Crystal & Symmetry & System & Theory & Average nearest-neighbor outward relaxation at the defect site [angstrom] & Greatest distance moved by any host atom [angstrom] \\
\hline
Ti$_{2}$InS & R3m, no. 160 & neutral vacant indium site, 28-atom supercell & r²SCAN & -0.046 & 0.240 \\
Hf$_{4}$AuGeN$_{2}$ & P$\bar{6}$m2, no. 187 & neutral vacant germanium site, 32-atom supercell & r²SCAN & -0.035 & 0.060 \\
ScTiIrCo & F$\bar{4}$3m, no. 216 & neutral scandium antisite on the iridium site, 32-atom supercell & GGA-PBEsol & 0.078 & 0.102 \\
MnAu7 & I4/mmm & neutral Mn-on-Au antisite (site 2 of 3), 32-atom cell & GGA-PBEsol & -0.031 & 0.067 \\
CoCuIn2 & P6/mmm & neutral In-on-Co antisite, 36-atom cell & r²SCAN & 0.120 & 0.179 \\
Zr$_{2}$PtPd$_{5}$ & Pbam, no. 55 & neutral vacant zirconium site, 32-atom supercell & r²SCAN & -0.014 & 0.090 \\
Cr2Ru & Fd-3m & neutral Cr-on-Ru antisite, 24-atom cell & r²SCAN & -0.006 & 0.014 \\
Sc$_{6}$PtSn$_{2}$ & P31m, no. 157 & neutral vacant scandium site (14-fold site), 27-atom supercell & r²SCAN & -0.225 & 0.438 \\
Mg$_{5}$Au$_{6}$Ga & C2/m, no. 12 & neutral vacant magnesium site (next to 8 Au and 6 Mg), 24-atom supercell & r²SCAN & -0.068 & 0.220 \\
Ga$_{5}$Al$_{2}$As$_{4}$Sb$_{3}$ & P1, no. 1 & neutral antimony antisite on the aluminum site (next to 3 As and 1 Sb), 42-atom supercell & r²SCAN & 0.252 & 0.304 \\
SrPtAl6 & P4/mmm & neutral Pt vacancy, 32-atom cell & r²SCAN & -0.027 & 0.053 \\
YSc$_{3}$Al$_{2}$N$_{6}$ & C2/m, no. 12 & neutral vacant nitrogen site (next to 1 Al, 3 Sc and 2 Y), 36-atom supercell & r²SCAN & 0.053 & 0.119 \\
Ge$_{9}$C & Cm, no. 8 & neutral vacant germanium site (site 4 of 5), 30-atom supercell & r²SCAN & -0.370 & 0.451 \\
CaAg$_{2}$Cu$_{9}$ & C2/m, no. 12 & neutral silver antisite on the copper site (site 1 of 3), 36-atom supercell & r²SCAN & 0.083 & 0.089 \\
Tl$_{2}$PdClBr$_{3}$ & Amm2, no. 38 & neutral vacant thallium site, 28-atom supercell & r²SCAN & 0.065 & 0.169 \\
In$_{2}$Al$_{4}$AsSb$_{5}$ & P1, no. 1 & neutral vacant aluminum site (site 4 of 4), 24-atom supercell & r²SCAN & -0.291 & 0.336 \\